DFT results

Compound & Symmetry & experiment & Method & Remark & Result \\
\hline
Pb3FeF9·H2O & P-1, triclinic & - & r2SCAN+U shifted to the HSE06 gap & - & refractive index n for 589 nm light polarised at 6° to the c axis 1.77; n (λ = 589 nm, E at 13° to a) 1.78; 589 nm refractive index along an indicatrix axis inclined at 14° to b 1.79 \\
NaCa3RuO6 (sodium calcium ruthenium oxide) & R-3c, rhombohedral & - & hybrid DFT (HSE06) & - & calculated E_gap 2.83 eV \\
MnPtF6 (manganese platinum fluoride) & R-3, rhombohedral & density 5.64 g/cm³ (LiSbF6 type, powder) & r2SCAN+U & - & rigidity modulus 21.3 GPa; tensile modulus 51.4 GPa; ν 0.21; ρ 5.71 g cm⁻³; K 25.7 GPa; universal anisotropy index A^U 4.2 \\
KAgSe2 (potassium silver selenide) & C2/c, monoclinic & - & r2SCAN+rVV10 & - & n-type DOS effective mass 0.65 m0; effective density of states in the conduction band at 300 K 1.3e+19 per cm³; energy separation to the next conduction band 0.72 eV; m_h* 0.61 m0; valence-band density-of-states effective mass 1.4 m0; valence-band effective DOS at 300 K 4.2e+19 per cm³ \\
EuRhGe3 (europium rhodium germanide) & I4mm, tetragonal & - & DFT (r2SCAN) & - & calculated E_gap 0.00 eV \\
MnF3 (manganese fluoride) & C2/c, monoclinic & density 3.701 g/cm³ (monoclinic, VF3 type, powder, 291 K, X-ray diffraction) & r2SCAN+U & - & rigidity modulus 23.4 GPa; tensile modulus 54.0 GPa; ν 0.16; ρ 3.67 g cm⁻³; K 20.4 GPa; universal anisotropy index A^U 3.2 \\
Br1 Cl3 Na4 O12 & R3, rhombohedral & - & hybrid DFT (HSE06) & - & calculated E_gap 6.80 eV \\
intermetallic Mg2TiRh3 & Cmmm, orthorhombic & - & DFT (r2SCAN) & - & nearest-neighbour bond length d(Ti–Rh) 2.61 Å; nearest-neighbour bond length d(Mg–Rh) 2.65 Å \\
intermetallic Mn5Pt6Cu & Immm, orthorhombic & - & DFT (r2SCAN) & - & Bader volume averaged over Mn sites 10.1 Å³; Bader volume averaged over Pt sites 18.7 Å³; Bader volume averaged over Cu sites 10.9 Å³ \\
ZrTi2As (zirconium titanium arsenide) & Cmcm, orthorhombic & - & DFT (r2SCAN) & metallic, and in good metals electrons carry most of the heat & ratio of bulk to shear moduli (K/G) 1.77; longitudinal wave velocity 6.28 km s⁻¹; v_t 3.56 km s⁻¹; mean sound velocity v_m 3.96 km s⁻¹; Debye temperature (Θ_D) 452 K; κ_min 1.1 W/(m K) \\
Ca2Ir3CuSi4 (calcium iridium copper silicide) & P-4m2, tetragonal & - & DFT (r2SCAN) & - & electron occupation of the 5d subshell per iridium atom 8.3; centre of gravity of the occupied Ir 5d states with respect to the Fermi energy -3.43 eV; electron occupation of the 3d subshell per copper atom 9.7; centre of gravity of the occupied Cu 3d states with respect to the Fermi energy -3.77 eV; electron occupation of the 3p subshell per silicon atom 3.0; centre of gravity of the occupied Si 3p states with respect to the Fermi energy -4.06 eV \\
intermetallic TaCo3Ga2 & P-3m1, trigonal & - & DFT (r2SCAN) & - & volume 12.5 Å^3/atom \\
intermetallic Sc2Ru3Zn & R-3m, rhombohedral & - & DFT (r2SCAN) & - & 400–700 nm absorption cross section per volume of a sphere in water in the small-particle limit 12 μm²/μm³; 700–1350 nm absorption cross section per volume of a sphere in water in the small-particle limit 3.7 μm²/μm³ \\
TlPbGaS3 & Cmcm & - & r2SCAN+rVV10 & - & n-type DOS effective mass 0.68 m0; effective density of states in the conduction band at 300 K 1.4e+19 per cm³; energy separation to the next conduction band 0.22 eV; m_h* 0.54 m0; valence-band density-of-states effective mass 1.3 m0; valence-band effective DOS at 300 K 3.6e+19 per cm³ \\
Br8 H2 K1 Mo1 & P-1, triclinic & - & r2SCAN+U+rVV10 & - & net magnetization 0.08 Bohr magnetons per atom \\
intermetallic Sc4Pt3Au & R-3m, rhombohedral & - & DFT (r2SCAN) & - & mean Bader charge on scandium atoms 1.68 e; mean Bader charge on platinum atoms -1.76 e; mean Bader charge on gold atoms -1.45 e \\